DFT results

Calculations on a surface Zr atom (bonded to 8 O; 1.9 Å below the adsorbate-free surface's top heavy atom) beside reacted B2H6 (rearranged) on hydroxylated m-ZrO₂(-111) at a bridging OH coverage of 4.5 nm⁻² (coverage 0.75 per nm²) with r2SCAN on r2SCAN+rVV10 geometries (remark: other products may be lower) yield a ground-state q_Bader(Zr) of 2.67 e and a net Bader charge of the core-ionized zirconium atom, core-hole charge included of 2.71 e.